{"formula": "Pt12ZnSb3", "sg": "P4/mmm, no. 123", "xc": "r²SCAN", "electrons per atom (filled shells, Pt 5d)": 9.1, "band centre from the Fermi level (filled shells, Pt 5d) [eV]": -3.66, "electrons per atom (filled shells, Zn 3d)": 10, "band centre from the Fermi level (filled shells, Zn 3d) [eV]": -7.45, "electrons per atom (filled shells, Sb 5s)": 1.7, "band centre from the Fermi level (filled shells, Sb 5s) [eV]": -10.64}
{"formula": "Ir2TiGe", "sg": "I4/mmm, no. 139", "xc": "r²SCAN", "electrons per atom (filled shells, Ge 4p)": 3.0, "band centre from the Fermi level (filled shells, Ge 4p) [eV]": -5.34}
{"formula": "La2Pd4As3Te", "sg": "P-4m2, no. 115", "xc": "r²SCAN", "electrons per atom (filled shells, La 5d)": 2.0, "band centre from the Fermi level (filled shells, La 5d) [eV]": -2.77, "electrons per atom (filled shells, La 4f)": 0.2, "band centre from the Fermi level (filled shells, La 4f) [eV]": -1.86, "electrons per atom (filled shells, Pd 4d)": 9.2, "band centre from the Fermi level (filled shells, Pd 4d) [eV]": -3.52}
{"formula": "Mg2Co5GeB2", "sg": "P4/mbm, no. 127", "xc": "r²SCAN", "electrons per atom (filled shells, B 2p)": 2.8, "band centre from the Fermi level (filled shells, B 2p) [eV]": -4.34}
{"formula": "Pd4Pt2In", "sg": "C2/m", "xc": "r²SCAN", "electrons per atom (filled shells, In 5p)": 2.0, "band centre from the Fermi level (filled shells, In 5p) [eV]": -3.75}
{"formula": "EuZnB5O10", "sg": "P21/c, no. 14", "xc": "r²SCAN", "electrons per atom (filled shells, B 2p)": 1.1, "band centre from the valence band top (filled shells, B 2p) [eV]": -5.36, "electrons per atom (filled shells, O 2p)": 4.9, "band centre from the valence band top (filled shells, O 2p) [eV]": -3.20}
{"formula": "Cu6Zn2Ga", "sg": "C2/m, no. 12", "xc": "r²SCAN", "electrons per atom (filled shells, Cu 3d)": 9.8, "band centre from the Fermi level (filled shells, Cu 3d) [eV]": -3.32, "electrons per atom (filled shells, Zn 3d)": 10, "band centre from the Fermi level (filled shells, Zn 3d) [eV]": -7.84, "electrons per atom (filled shells, Ga 4s)": 1.4, "band centre from the Fermi level (filled shells, Ga 4s) [eV]": -7.22}
{"formula": "Sr2P", "sg": "Cmce, no. 64", "xc": "r2SCAN+rVV10", "electrons per atom (filled shells, P 3p)": 5.0, "band centre from the Fermi level (filled shells, P 3p) [eV]": -1.89}
{"formula": "ScFeC", "sg": "Cmmm", "xc": "r²SCAN", "electrons per atom (filled shells, Sc 3d)": 1.9, "band centre from the Fermi level (filled shells, Sc 3d) [eV]": -2.41, "electrons per atom (filled shells, Fe 3d)": 6.7, "band centre from the Fermi level (filled shells, Fe 3d) [eV]": -2.65, "electrons per atom (filled shells, C 2p)": 3.5, "band centre from the Fermi level (filled shells, C 2p) [eV]": -3.93}
{"formula": "CrSbSe", "sg": "P213, no. 198", "xc": "r²SCAN", "electrons per atom (filled shells, Cr 3d)": 4.8, "band centre from the valence band top (filled shells, Cr 3d) [eV]": -1.74, "electrons per atom (filled shells, Sb 5s)": 1.7, "band centre from the valence band top (filled shells, Sb 5s) [eV]": -8.67, "electrons per atom (filled shells, Sb 5p)": 3.3, "band centre from the valence band top (filled shells, Sb 5p) [eV]": -2.22}
{"formula": "RbBaNpO4", "sg": "I4mm", "xc": "r2SCAN+U", "electrons per atom (filled shells, Np 5f)": 3.7, "band centre from the valence band top (filled shells, Np 5f) [eV]": -1.63, "electrons per atom (filled shells, O 2p)": 4.8, "band centre from the valence band top (filled shells, O 2p) [eV]": -2.93}
{"formula": "Sc6SbP2Se3", "sg": "C2/m, no. 12", "xc": "r²SCAN", "electrons per atom (filled shells, P 3p)": 4.1, "band centre from the Fermi level (filled shells, P 3p) [eV]": -3.60, "electrons per atom (filled shells, Se 4p)": 4.8, "band centre from the Fermi level (filled shells, Se 4p) [eV]": -4.66}